Computed values

compound; space group; case; method; remark; isotropic hyperfine constant a_iso of ¹³⁹La [MHz]; ¹³⁹La dipolar hyperfine term A_dip (A∥ = A_iso + 2A_dip) [MHz]
hexagonal lanthanum(III) oxide; P-3m1; N_{O}–Hᵢ complex, charge -1, spin 1/2, on the O site with 6 La at a mean 2.73 Å, about C3v symmetry, nucleus: La with 7 O at 2.30 to 2.78 Å, 4.6 Å from the atom with the most spin, mean of 3 alike; PBEsol on HSE06 geometries; "hardly checked against measurements for such a metal; this charge is never the stable one; the orbital term is left out, and may be large; the isotropic part lacks core polarization"; 17.6; -0.36